Zr3Ni2Rh2As4 in Pm | r2SCAN | Zr 4d projected DOS at the Fermi level (states/eV per Zr atom) 0.82 | Ni 3d projected DOS at the Fermi level (states/eV per Ni atom) 0.66 | Rh 4d projected DOS at the Fermi level (states/eV per Rh atom) 1.15 | As 4s projected DOS at the Fermi level (states/eV per As atom) 0.020 | As 4p projected DOS at the Fermi level (states/eV per As atom) 0.37
Pt9Ga2Sb in P4/mmm | r2SCAN | Pt 5d projected DOS at the Fermi level (states/eV per Pt atom) 0.57 | Ga 4s projected DOS at the Fermi level (states/eV per Ga atom) 0.001 | Ga 4p projected DOS at the Fermi level (states/eV per Ga atom) 0.023 | Sb 5s projected DOS at the Fermi level (states/eV per Sb atom) 0.002 | Sb 5p projected DOS at the Fermi level (states/eV per Sb atom) 0.071